Simulation summary

## TmBi intermetallic (#225)
r²SCAN results
E_f: -1.03 eV per atom

## praseodymium molybdenum oxide Pr2Mo3O12 (#15)
HSE results
E_f: -2.52 eV per atom

## scandium telluride ScTe2 (#164)
vdW-DF3-opt2 results
E_f: -0.92 eV per atom

## melilite-type Ca2CoSi2O7
r²SCAN+U results
E_f: -3.00 eV per atom

## scandium bismuth selenide Sc2BiSe (#194)
r²SCAN+rVV10 results
E_f: -1.28 eV per atom

## Rh2PtSn4 (C2/m)
r²SCAN results
E_f: -0.45 eV per atom

## Tm3Mg2Pd3 intermetallic (#193)
r²SCAN results
E_f: -0.77 eV per atom

## Mg2Zr intermetallic (#139)
r²SCAN results
E_f: 0.00 eV per atom

## Nb2Pt3 (Immm)
r²SCAN results
E_f: -0.72 eV per atom

## bismuth scandium oxide BiScO3 (#15)
r²SCAN+rVV10 results
E_f: -2.61 eV per atom

## scandium indium gallium oxide Sc15In16GaO48 (#146)
r²SCANh results
E_f: -2.78 eV per atom

## CdGaSbTe (#160)
r²SCAN+rVV10 results
E_f: -0.32 eV per atom

## indium gallium selenide InGaSe3 (#169)
r²SCAN+rVV10 results
E_f: -0.69 eV per atom

## Sc24Zn12SiN12 (#38), no spin
r²SCAN results
E_f: -1.21 eV per atom

## half-Heusler LiGaSn
r²SCAN results
E_f: -0.31 eV per atom

## CaGeSe2 (#123), no spin
r²SCAN+rVV10 results
E_f: -1.22 eV per atom

## BiInTe (P21/m)
r²SCAN results
E_f: -0.32 eV per atom

## IrNb9Se20 (P-1)
r²SCAN+rVV10 results
E_f: -0.90 eV per atom

## praseodymium nickel germanide PrNiGe3 (#65)
r²SCAN results
E_f: -0.62 eV per atom

## barium magnesium germanide BaMg2Ge2 (#139)
r²SCAN results
E_f: -0.56 eV per atom

## Ba2Ge2Se5 (Pnma)
r²SCAN+rVV10 results
E_f: -1.31 eV per atom

## PuNiGa intermetallic (#189)
r²SCAN results
E_f: -0.51 eV per atom

## BaSrMgSi2O7 (#4)
r²SCAN results
E_f: -3.23 eV per atom

## titanium niobium carbide Ti2NbC3 (#62)
GGA-PBEsol results
E_f: -0.84 eV per atom

## Fe2AlO4 spinel (#227)
r²SCAN results
E_f: -2.14 eV per atom

## Sr2CdTeO6 (#225)
r²SCAN+rVV10 results
E_f: -2.19 eV per atom

## calcium scandium rhodium selenide Ca7Sc16RhSe32 (#12)
r²SCAN results
E_f: -1.96 eV per atom

## CrB-type LaGa
r²SCAN+rVV10 results
E_f: -0.69 eV per atom

## hafnium palladium mercury carbide Hf4Pd18Hg2C (#107), no spin
r²SCAN results
E_f: -0.58 eV per atom

## La2B4O9 (P-1)
r²SCAN results
E_f: -3.09 eV per atom

## Fe6Si2B (#189)
r²SCAN results
E_f: -0.27 eV per atom

## barium thallium oxide Ba3Tl2O (#63)
r²SCAN+rVV10 results
E_f: -1.23 eV per atom